Calculated properties

## adsorbate-free Ru(0001), surface Ru atom (bonded to 9 Ru, and to Cl of the adsorbate; level with the adsorbate-free surface's top heavy atom; one of 3 alike) beside intact adsorbed SiCl4, coverage 0.99 per nm²
r2SCAN+rVV10 results
remark: at best metastable, as a reacted form is lower
shortest bond length Ru-Ru: 2.59 Å
longest bond length Ru-Ru: 2.76 Å
bond length Ru-Cl (to the adsorbate): 2.65 Å